{"formula": "a shorted capacitor of tetragonal (P4mm) PbZr0.5Ti0.5O3 (001) between Co-ended CoAl(001) electrodes", "case": "17 cation planes thick, ending in PbO, ordered alloy, CsCl-type CoAl strained to fit the film, abrupt single-domain model, planes counted from the interface that the polarization points away from", "xc": "r2SCAN+rVV10", "remark": "not checked against measurements", "layer-resolved out-of-plane cation–anion polar shift (cation layer 13) [Å]": 0.45, "layer-resolved out-of-plane cation–anion polar shift (cation layer 14) [Å]": 0.34, "layer-resolved out-of-plane cation–anion polar shift (cation layer 15) [Å]": 0.42, "layer-resolved out-of-plane cation–anion polar shift (cation layer 16) [Å]": 0.39, "layer-resolved out-of-plane cation–anion polar shift (cation layer 17) [Å]": 0.07}
{"formula": "polar tetragonal (P4mm) PbTiO₃(001) slab between the (001) faces of two short-circuited platinum electrodes", "case": "17 cation planes thick, ending in TiO2, fcc Pt strained to fit the film, abrupt single-domain model, with Al in place of all the outermost cations at its top interface, polarized toward the top interface, reached by spontaneous reversal from the opposite polarity, planes counted from the interface that the polarization points away from", "xc": "r2SCAN+rVV10", "remark": "not checked against measurements", "layer-resolved out-of-plane cation–anion polar shift (cation layer 13) [Å]": 0.28, "layer-resolved out-of-plane cation–anion polar shift (cation layer 14) [Å]": 0.36, "layer-resolved out-of-plane cation–anion polar shift (cation layer 15) [Å]": 0.28, "layer-resolved out-of-plane cation–anion polar shift (cation layer 16) [Å]": 0.35, "layer-resolved out-of-plane cation–anion polar shift (cation layer 17) [Å]": 0.05}
{"formula": "shorted capacitor of tetragonal (P4mm) BaTiO3 (001) on SrO-ended SrRuO3(001) and under TiN(001)", "case": "17 cation planes thick, ending in TiO2, cubic perovskite SrRuO3 and rock-salt TiN strained to fit the film, abrupt single-domain model, polarized away from the top interface, planes counted from the interface that the polarization points away from", "xc": "r2SCAN+rVV10", "remark": "not checked against measurements; the top electrode is strained by up to 6.1%", "layer-resolved out-of-plane cation–anion polar shift (cation layer 13) [Å]": 0.14, "layer-resolved out-of-plane cation–anion polar shift (cation layer 14) [Å]": 0.13, "layer-resolved out-of-plane cation–anion polar shift (cation layer 15) [Å]": 0.14, "layer-resolved out-of-plane cation–anion polar shift (cation layer 16) [Å]": 0.13, "layer-resolved out-of-plane cation–anion polar shift (cation layer 17) [Å]": 0.10}